{"formula": "BaO₃Pa", "sg": "Pm-3m", "xc": "r2SCAN", "volume [Å³/atom]": 18.1}
{"formula": "ordered Cd₀.₅Zn₀.₅Cl₂", "sg": "P2/m", "xc": "rVV10", "formation energy [eV/atom]": -1.27}
{"formula": "Co₃GeSi₂Ti₃", "sg": "P-6", "xc": "r2SCAN", "density of states within about 0.2 eV of the Fermi level [states/eV per atom]": 0.686}
{"formula": "NiPb₃Y", "sg": "Cmmm", "xc": "PBEsol", "density of states within about 0.2 eV of the Fermi level [states/eV per atom]": 0.434}
{"formula": "trigonal Te", "case": "+0.75% equibiaxial strain in (0001)", "xc": "PBE+D3(BJ)", "lowest optical phonon at the zone centre (negative if imaginary) [cm⁻¹]": 82.87}
{"formula": "BaO₆PbZr₂", "sg": "Pmm2", "xc": "GW (G0W0@PBE)", "calculated smallest direct gap [eV]": 4.616}
{"formula": "ordered TlGaS₀.₅Se₁.₅", "sg": "P3m1", "xc": "PBE+D3(BJ)", "formation energy [eV/atom]": -0.32}
{"formula": "H₃TeCCl₃", "sg": "P2₁/c", "case": "under uniaxial strain of +2% in the [010] direction", "xc": "r²SCAN+D3(BJ)", "mean transverse strain [%]": -0.694}